| formula | case | theory | remark | E_pot relative to the resting slab plus the isolated projectile [eV] |
|---|---|---|---|---|
| pristine Si(100) in the p(2×2) asymmetric-dimer structure | one impact of a neutral 25 eV Xe atom, incident along the normal, aimed at a point 0.1 Å from the highest Si atom, on a line that passes 0.10 Å from Si at the top and 1.82 Å from Si 1.4 Å below the top, slab at 0 K, at the moment of the greatest force on the projectile | r2SCAN | not checked against measurements; one trajectory, not a mean | 4.21 |
| fluorinated m-HfO2(-111) (18.3 F/nm²) | one impact of a neutral 50 eV Ar atom, incident at 75° from the normal, on a line that passes 1.62 Å from F 0.6 Å above the top and 1.93 Å from F 1.8 Å above the top, slab at 0 K, at the moment of the greatest force on the projectile | r2SCAN+rVV10 on r2SCAN geometries | not checked against measurements; one trajectory, not a mean | 7.86 |
| MoS2 in the monolayer limit | one impact of a neutral 25 eV Xe atom, incident along the normal, aimed at a point 0.1 Å from the highest Mo atom, on a line that passes 1.77 Å from S at the top and 1.80 Å from S at the top, slab at 0 K, at the moment of the greatest force on the projectile | RPBE on r2SCAN geometries | not checked against measurements; one trajectory, not a mean | 11.20 |
| bare Si0.5Ge0.5(100), with buckled dimers (p(2×2)) | one impact of a neutral 50 eV Ar atom, incident along the normal, on a line that passes 0.68 Å from Ge 4.4 Å below the top and 1.25 Å from Si 5.8 Å below the top, slab at 0 K, at the moment of the greatest force on the projectile | r2SCAN+rVV10 on r2SCAN geometries | not checked against measurements; one trajectory, not a mean | 32.42 |